{"formula": "Ba₂WMoO₆ (barium tungsten molybdenum oxide)", "sg": "Fm-3m", "case": "at 10 GPa", "xc": "r²SCAN", "density of states within about 0.2 eV of the Fermi energy [states/eV per atom]": 0.385}
{"formula": "PtPd₃Ge₄ (platinum palladium germanide)", "sg": "Pm", "xc": "LDA", "density of states within about 0.2 eV of the Fermi energy [states/eV per atom]": 0.271}
{"formula": "Au₄AgAl intermetallic", "sg": "C2/m", "case": "same cell size and shape as Au₄AgSn", "xc": "r²SCAN", "density of states within about 0.2 eV of the Fermi energy [states/eV per atom]": 0.311}
{"formula": "Ta₅Ni intermetallic", "sg": "P4/mmm", "xc": "r2SCAN-L", "density of states within about 0.2 eV of the Fermi energy [states/eV per atom]": 1.204}
{"formula": "Mg₄Pd₃Zn intermetallic", "sg": "R-3m", "xc": "LAK", "density of states within about 0.2 eV of the Fermi energy [states/eV per atom]": 0.344}
{"formula": "PdNiCu₃ intermetallic", "sg": "C2/c", "case": "same cell size and shape as PdAuCu₃", "xc": "r²SCAN", "density of states within about 0.2 eV of the Fermi energy [states/eV per atom]": 0.697}
{"formula": "Ba₂Li₆In intermetallic", "sg": "P-3m1", "case": "uniaxially strained by +1.5% along [0001]", "xc": "LDA", "remark": "doubtful: the k-mesh, or the interpolation on it, may be too coarse", "density of states within about 0.2 eV of the Fermi energy [states/eV per atom]": 0.616, "strain energy Es [meV per atom]": 0.123, "stress along the uniaxial loading direction (positive for tension) [GPa]": 0.246}
{"formula": "Zr₄Te₅S", "sg": "C2/m", "case": "-3% (010) biaxial strain", "xc": "PBEsol", "remark": "doubtful", "density of states within about 0.2 eV of the Fermi energy [states/eV per atom]": 0.361}